Relaxed structures from a DFT study of Ta(NH2)(HF)F4 adsorbed on N-terminated ε-TaN(10-11)

They can include metastable forms and reference structures, such as a clean host or a free molecule. Learned potentials proposed many of the starting structures, and made any amorphous part.

A slab (F5H3N49Ta49), relaxed in rev-vdW-DF2 with the first 56 atoms held:
106
Lattice="10.7408 0 0 0 10.4199 0 0 0 27.5" pbc="T T F"
N 3.712 1.023 6
N 9.083 3.628 6
N 3.712 6.233 6
N 9.083 8.838 6
Ta 5.541 0 6.553
Ta 0.17 2.605 6.553
Ta 5.541 5.21 6.553
Ta 0.17 7.815 6.553
Ta 2.224 0 6.961
N 7.594 0.559 6.961
Ta 7.594 2.605 6.961
N 2.224 3.164 6.961
Ta 2.224 5.21 6.961
N 7.594 5.769 6.961
Ta 7.594 7.815 6.961
N 2.224 8.374 6.961
Ta 9.648 0 7.369
Ta 4.277 2.605 7.369
Ta 9.648 5.21 7.369
Ta 4.277 7.815 7.369
N 0.735 1.023 7.922
N 6.106 3.628 7.922
N 0.735 6.233 7.922
N 6.106 8.838 7.922
N 5.292 1.023 8.447
N 10.662 3.628 8.447
N 5.292 6.233 8.447
N 10.662 8.838 8.447
Ta 7.12 0 9
Ta 1.75 2.605 9
Ta 7.12 5.21 9
Ta 1.75 7.815 9
Ta 3.803 0 9.408
N 9.174 0.559 9.408
Ta 9.174 2.605 9.408
N 3.803 3.164 9.408
Ta 3.803 5.21 9.408
N 9.174 5.769 9.408
Ta 9.174 7.815 9.408
N 3.803 8.374 9.408
Ta 0.486 0 9.816
Ta 5.857 2.605 9.816
Ta 0.486 5.21 9.816
Ta 5.857 7.815 9.816
N 2.315 1.023 10.369
N 7.685 3.628 10.369
N 2.315 6.233 10.369
N 7.685 8.838 10.369
N 6.872 1.023 10.894
N 1.501 3.628 10.894
N 6.872 6.233 10.894
N 1.501 8.838 10.894
Ta 8.7 0 11.447
Ta 3.33 2.605 11.447
Ta 8.7 5.21 11.447
Ta 3.33 7.815 11.447
N 0.009 0.569 11.818
Ta 5.394 5.196 11.85
Ta 5.39 10.411 11.838
Ta 0.013 2.603 11.854
N 5.392 3.155 11.861
N 0.014 5.766 11.861
Ta 0.021 7.808 11.86
N 5.379 8.372 11.854
Ta 7.457 2.613 12.287
Ta 2.071 5.212 12.261
Ta 7.439 7.811 12.265
Ta 2.064 10.412 12.258
N 3.908 1.015 12.789
N 9.27 3.638 12.816
N 3.904 6.229 12.786
N 9.267 8.828 12.806
N 3.055 3.61 13.332
N 3.028 8.798 13.348
N 8.39 0.989 13.36
N 8.428 6.21 13.376
Ta 10.324 0.019 13.865
Ta 5.004 2.609 13.943
Ta 10.375 5.205 13.929
Ta 4.963 7.835 13.921
Ta 1.528 2.578 14.248
N 1.634 0.573 14.285
N 7.017 3.207 14.324
Ta 6.843 5.207 14.263
N 1.634 5.834 14.311
Ta 1.451 7.847 14.295
N 6.975 8.38 14.28
Ta 6.903 10.378 14.373
Ta 3.719 0.042 14.599
Ta 3.717 5.25 14.593
Ta 9.134 2.53 14.717
Ta 9.043 7.843 14.656
N 0.053 3.557 15.127
N 5.322 0.993 15.163
N 5.359 6.189 15.151
N 10.738 8.932 15.271
F 7.448 10.362 16.406
F 8.668 8.215 16.64
Ta 9.574 10.162 16.652
N 8.929 1.904 16.752
F 0.464 0.534 17.205
H 8.026 1.914 17.236
H 9.607 2.391 17.349
F 10.66 8.589 18.281
F 8.956 10.251 18.56
H 10.042 9.083 18.842
